Calculated properties

compound & space group & system & method & remark & result \\
\hline
t-ZrO$_2$ (110) slab in vacuum (P42/nmc, 6 cation layers) & - & (a, b, c) = (3.6, 3.6, 5.2) Å for indexing, 2:1 F-for-O exchange on both faces, 2 O replaced per face per 26 Å² cell & LDA on r2SCAN+rVV10 geometries & not checked against measurements; the bare film is only metastable; it may have no barrier to the lower form; only metastable & reaction energy ΔE$_r$ of the pristine film with HF, releasing H$_2$O, per O replaced by 2 F (negative if favourable) -2.918 eV \\
amorphous In-Ga-Zn oxide (In:Ga:Zn = 1:1:4) & - & O atom (bonded to 4 Zn; 3.47 Å from the defect) at an O vacancy (charge 0; the missing O was bonded to 1 In and 2 Zn; nearest metals Zn at 1.6 Å, Zn at 1.7 Å, In at 1.8 Å, Zn at 2.8 Å and In at 3.0 Å) & r2SCAN & not checked against measurements; a learned potential made the glass; with the core hole its sign may differ & initial-state O 1s binding energy relative to the average for oxygen in the defect-free film 0.38 eV; initial-state ΔBE(O 1s) vs. the same atom without the defect -0.26 eV \\
GaF$_3$ in its bulk form & R-3c & etch reaction GaF3(s) + HBr(g) → GaF2Br(g) + HF(g) & r2SCAN+rVV10 & - & ΔE$_{overall}$ per atom removed 2.36 eV \\
an N vacancy with added F near the interface of pseudomorphic Al0.25Ga0.75N on GaN(0001) & - & 1.0 Å into the Al0.25Ga0.75N from interface 1, the Ga face, (0001), of GaN against Al0.25Ga0.75N & HISS & one site in one model; a metastable level in HSE06; the same calculation in HSE06 missed its lab check & E(+2/+1) − E$_V$, with E$_V$ of GaN 3.44 eV; E(+1/0) − E$_V$, with E$_V$ of GaN 3.01 eV \\
H$_2$* + Cl* → HCl* + H* on CoSi(100) (Co/Si termination, precovered with 8.5 Cl per nm²) & - & slab cell with a surface area of 1.17 nm² & optB88-vdW//rev-vdW-DF2 & the same calculation in rev-vdW-DF2 missed its lab check on clean surfaces' barriers; the barrier may be too high, as the path starts above the reactants' lowest state; the surface itself rearranges; it binds differently on the clean surface; the clean surface's value is doubtful & coverage-induced shift of the transition-state energy from its clean-surface value, both relative to the gas phase 1.67 eV \\
amorphous In-Ga-Zn oxide (In:Ga:Zn = 2:3:1) & - & O atom (bonded to 2 In and 1 Ga at 1.81 to 2.14 Å), defect-free, quenched sample 3 & r2SCAN with semicore states & such values missed their lab check; a learned potential made the glass & ¹⁷O C_Q 4.99 MHz \\
silicon & - & nickel-gallium pair (Ni$_{i}$–Ga$_{Si}$), charge 0, spin 1/2, about Cs symmetry, nucleus: Ni with 5 Si at 2.31 to 2.36 Å and 1 Ga at 2.37 Å, part of the defect and with the most spin & r2SCAN on HSE06 geometries & - & Voronoi atomic spin population ρ 0.252 electrons \\
gaseous V((CH3)3CNH)Cl3 & - & - & ωB97M-V//ωB97X-D3(BJ) & - & 2S + 1 of the lowest-energy spin state 2 \\
cobalt disilicide & #225 & one excess Ag atom, on a Co site, having kicked out the Co atom & r2SCAN & - & point-defect relaxation volume from a 192-site supercell calculation 15.2 Å3; distance from the point-defect atom to the closest silicon atom 2.50 Å; Bader charge of the Ag defect atom -0.84 e \\
a-HfO$_2$ (6.7 F/nm²) & - & surface Hf atom (bonded to 3 O and 3 F, and to N of the adsorbate; 2.7 Å below the adsorbate-free surface's top heavy atom) beside intact adsorbed NH3, adsorbate coverage of 0.84 per nm² & r2SCAN ΔSCF on r2SCAN+rVV10 geometries & its lab check passed, but had no case like this; one small patch, and a learned potential made the glass; the surface is metastable, as it has a lower form; a bond of the surface opens; less sure for a transition metal in a compound & Hf 4f7/2 chemical shift referenced to the substrate's own Hf 4f7/2 line 0.62 eV; Hf 4f7/2 core-level shift excluding final-state screening, relative to the same line of the substrate 0.40 eV; screening component of the substrate-referenced hafnium 4f7/2 binding-energy shift 0.22 eV \\
pristine Ta(110) & - & C atom (in C3H9Si; bonded to 3 H and Si, and to Ta of the surface; one of 2 alike) of reacted SiHMe3 (split into C3H9Si (on Ta) and H (on Ta)), adsorbate coverage of 0.81 per nm² & r2SCAN on r2SCAN+rVV10 geometries & other products may be lower & net Bader charge of the carbon atom in the ground state -0.74 e; QTAIM charge of C in the presence of the core hole, including the hole's charge -1.41 e; ΔN$_{Bader}$ of the adsorbate (core-hole state minus ground state, overestimates charge transfer) 0.57; full span of initial-state C 1s XPS shifts within the set of like atoms (highest − lowest) 0.05 eV \\
α-cristobalite SiO$_2$(101) slab bearing 4.9 single silanols (≡Si-OH) per square nanometer of surface & - & band of the twist of CH2 bonded to C and N (2 modes per cell) at the reacting site after the step O-H* + SiMe3(NEt2) → O-SiMe2(NEt2)* + CH4, 1.6 nm² per periodic cell & PBEsol & such values missed their lab check in r2SCAN+rVV10; the product may have lower forms & intensity-weighted band centre (harmonic) 1274 cm-1 \\
IGZO & #10 & vacancy-nitrogen pair (V$_{In}$–N$_{O}$), Ga and Zn ordered in rows, charge -1, spin 1/2, on the In site with 6 O at a mean 2.19 Å and the O site with 1 Ga and 3 In at a mean 2.15 Å, about C1 symmetry, nucleus: O with 2 Ga at 1.88 to 1.95 Å and 2 Zn at 2.00 to 2.25 Å, 2.72 Å from the atom with the most spin & HSE06 & this charge is never the stable one & ¹⁷O isotropic hyperfine coupling constant -15.6 MHz; ¹⁷O dipolar hyperfine coupling T (A∥ = a$_{iso}$ + 2T) -4.61 MHz; ¹⁷O quadrupole coupling constant 4.52 MHz; quadrupole asymmetry parameter 0.55; Voronoi atomic spin population ρ 0.026 electrons; spin-up minus spin-down s occupation in the atom's PAW sphere 0.002 electrons \\
reaction TaH2(NH2)Cp2* → TaH(NH2)Cp2* + H* on N-terminated ε-TaN(10-11) & - & - & harmonic transition-state theory on optB88-vdW//rev-vdW-DF2 & the same calculation in rev-vdW-DF2 missed its lab check on barriers; an adsorbate's ring lies on the surface, and has nearly left its metal; an H atom lies under the surface at this top, so a lower path may exist & log10 of the reverse rate constant in s⁻¹ at 300 °C, per site at unit coverages 2.0 \\
corundum (aluminium oxide) & - & germanium-carbon pair (Ge$_{Al}$–C$_{Al}$), +1 charge state, S = 1/2, symmetry close to C3 & PBEsol on HSE06 geometries & - & net spin magnetization summed over all Al sites 0.06 electrons; net spin magnetization summed over all C sites 0.63 electrons; net spin magnetization summed over all Ge sites 0.00 electrons; net spin magnetization summed over all O sites 0.31 electrons \\
ZnTe & F-43m & vacancy on Zn's site, charge -2 & PBEsol & a lower structure may have been missed; this charge state may not be the stable one & distance of the 4 nearest-neighbour Te atoms from the vacant lattice site 2.42 Å \\
bare Rh(111) surface & - & band of the umbrella of CH3 bonded to O (one mode per cell) at the reacting site before the step OMe* → O* + CH3* (earlier: OMe is adsorbed alone), 1.0 nm² per periodic cell & r2SCAN+rVV10 & such values missed their lab check in r2SCAN+rVV10 & wave number (harmonic) 1439 cm-1; ν̃_harm with H replaced by ²H 1083 cm-1 \\
SiO$_2$/Si(001) under 1.5% biaxial tension & - & O atom (bonded to 2 Si at 1.60 to 1.62 Å with an angle of 149°; 4.3 Å from the defect's centre; 4.2 Å into the amorphous SiO2 from the other interface) at interstitial H (charge -1; 5.3 Å into the amorphous SiO2 from the interface) in a stack & r2SCAN ΔSCF on HSE06 geometries & atoms' shifts narrowly missed their lab check; one small model of the interface & O 1s CLS vs. the same atom with the defect absent -0.53 eV \\
gaseous TeCl(OtBu) & - & name: (tert-butoxo)chlorotellurium & binary-encounter-Bethe (BEB) theory on Hartree-Fock orbitals with an ωB97M-V threshold & not checked against measurements & electron-impact ionisation rate coefficient for Maxwellian electrons at kT = 2 eV 6.6e-16 m³/s; electron-impact ionisation rate coefficient for Maxwellian electrons at kT = 3 eV 4.5e-15 m³/s; electron-impact ionisation rate coefficient for Maxwellian electrons at kT = 5 eV 2.7e-14 m³/s; electron-impact ionisation rate coefficient for Maxwellian electrons at kT = 10 eV 1.3e-13 m³/s \\
aqueous cleavage of the Ge-Ge bond of GeH3-GeH3 (a cluster model of germanium) by OH⁻ with N(CH3)4⁺ & - & 3 additional explicit water molecules, 1 M preassociated etchant, direct pathway without adduct formation & PBE0-D3(BJ)/SMD//B3LYP-D4 & this method missed its lab check; a structure keeps a stray imaginary mode & Gibbs free energy change from the isolated reactants to the second transition state (hydrogen transfer) at 25 °C 96.1 kJ/mol \\
densified glassy SiO$_2$ with a single Rh interstitial & - & charge state q = +3, electron chemical potential at midgap, average over the cells' most stable sites & r2SCAN+rVV10 on r2SCAN geometries & not checked against measurements; the glass is a bond-switching model & solution energy referenced to bulk Rh 9.20 eV; solution energy relative to a free Rh atom 3.41 eV \\
amorphous In-Ga-Zn oxide (In:Ga:Zn = 4:1:1) & - & In atom (neighbours O at 2.13, 2.14, 2.14, 2.17 and 2.21 Å; nearest metal In at 3.00 Å; 2.62 Å from the defect) at an O vacancy holding one H (charge 0; as H on metal; the missing O was bonded to 3 In; nearest metals Ga at 2.0 Å, In at 2.3 Å, In at 2.3 Å, In at 2.6 Å and In at 3.7 Å) & LAK on r2SCAN geometries & not checked against measurements; a learned potential made the glass; the structure isn't a minimum in HSE06; it may ionize in a larger cell; the isotropic part lacks core polarization; this form is never the stable one in HSE06 & ¹¹⁵In Fermi contact hyperfine coupling 56.0 MHz; smallest-magnitude principal value of the ¹¹⁵In hyperfine tensor 45.0 MHz; ¹¹⁵In hyperfine coupling tensor principal component (intermediate in magnitude) 46.0 MHz; A$_{max}$(¹¹⁵In) (hyperfine principal value of largest magnitude) 77.0 MHz \\
reaction Ru(EtCp)2* → Ru(cyclo[C(CH2CH3)CCHCHCH])(EtCp)* + H* on Ru(10-15) precovered with 5.9 NH per nm² & - & slab cell with a surface area of 1.69 nm² & rev-vdW-DF2 & this method missed its lab check on clean surfaces' barriers; the layer rearranges into a higher form than its reference, and a lower one may exist; an adsorbate's ring lies on the surface, and has nearly left its metal; an adsorbed state may be short-lived; the search may have missed a lower arrangement of the layer; the barrier may be too low, as DFT didn't follow the whole path & transition-state energy relative to the adsorbed reactant 0.30 eV \\
the aqueous cleavage of the Ge-Ge bond of Ge(GeH3)3-GeH3 (a cluster model of germanium) by NH2O⁻ & - & 3 further explicit waters, etchant at 1 mol/L, direct path with no adduct & PBE0-D3(BJ)/SMD//B3LYP-D4 & this method missed its lab check; no saddle was found, so a constrained structure stands in for it & free energy of TS1 (forming Ge-O, breaking Ge-Ge) relative to isolated reactants at 25 °C 105.4 kJ/mol \\
gaseous TiCp(OH) & - & name: (cyclopentadienyl)(hydroxo)titanium & G0W0@ωB97X-D3(BJ)//ωB97X-D3(BJ) & not checked against measurements & IE of occupied level 1, numbered from the top with degenerate levels merged 6.1 eV; IE of occupied level 2, numbered from the top with degenerate levels merged 7.1 eV; IE of occupied level 3, numbered from the top with degenerate levels merged 9.1 eV; IE of occupied level 4, numbered from the top with degenerate levels merged 11.1 eV; IE of occupied level 5, numbered from the top with degenerate levels merged 13.2 eV; IE of occupied level 6, numbered from the top with degenerate levels merged 13.4 eV \\
gas-phase dissociative electron attachment e⁻ + CoCp(chd) → Co(chd)⁻ + Cp & - & chd: 1,3-cyclohexadiene & r2SCAN-D4//ωB97X-D3(BJ) & not checked against measurements; the double hybrid and the other functionals disagree; a ground state's spin is unsure & 0 K thermochemical threshold energy 4.01 eV \\
F_O-doped Zn$_2$SnO$_4$ (P$_{4122}$) at 1.56% O-site occupancy, 7.7×10²⁰ cm⁻³ & - & neutral charge state, periodic dopant images, 3 Zn and 1 Sn nearest neighbours, cell held at the pristine r2SCAN lattice, site symmetry 1, SOC neglected & r2SCAN & not checked against measurements; another form is close in energy, and other methods may prefer it & root-mean-square matrix element for electron scattering by dopants, multiplied by the cell volume, at wavevector transfer 0.63 Å⁻¹ and 1.11 eV from the band edge 52 eV Å³ \\
Al,V co-doped antipolar orthorhombic Pbca ZrO$_2$ with 3.12% Al and 3.12% V on the cation sites & - & 0 GPa, Zr$_{30}$AlVO$_{64}$ quasirandom supercell, single configuration & r2SCAN+rVV10 & not checked against measurements & shortest lattice parameter of the pseudocubic cell 5.013 Å; pseudocubic lattice parameter b$_{pc}$, with a$_{pc}$ ≤ b$_{pc}$ ≤ c$_{pc}$ 5.066 Å; maximum pseudocubic lattice parameter 5.232 Å \\
gaseous i-C3F7CN & - & name: heptafluoroisobutyronitrile & G0W0@ωB97X-D3(BJ)//ωB97X-D3(BJ) & not checked against measurements & IE of occupied level 17, numbered from the top with degenerate levels merged 27.8 eV; IE of occupied level 18, numbered from the top with degenerate levels merged 29.7 eV; IE of occupied level 19, numbered from the top with degenerate levels merged 39.5 eV \\
Cu & Fm-3m & Ni-S pair (Ni on Cu's site and S on Cu's site), 108-site supercell, 4.40 Å apart, on lattice sites 4.37 Å apart, sharing 2 host neighbours & r2SCAN & this method missed its lab check on indium's pairs in Cu and Ag & binding energy of the complex (positive if association is favoured) 0.009 eV \\
SiI3OC(CH3)(CHC(CH3)(O)) adsorbed on Ni/Si-terminated NiSi(010) (axes b < a < c) & - & - & rev-vdW-DF2 & a lower, chelated state may have been missed & closest C(ads)–Ni(surf) contact 2.08 Å; closest C(ads)–Si(surf) contact 1.95 Å; closest O(ads)–Si(surf) contact 1.67 Å; closest I(ads)–Ni(surf) contact 2.69 Å; longest C-C bond length in the adsorbate 1.55 Å; r$_{max}$(C–O), adsorbate-internal bonds 1.50 Å \\
surface reaction N$_2$H$_4$(ads) → 2 NH$_2$(ads) on Mo(321) with 1.8 preadsorbed acetylacetonate ligands per nm² & - & 1.67 nm² cell, acac: acetylacetonate & optB88-vdW//rev-vdW-DF2 & not checked against measurements; the layer has a lower arrangement that the search missed & surface reaction energy ΔE, each adsorbate in its own cell -3.53 eV \\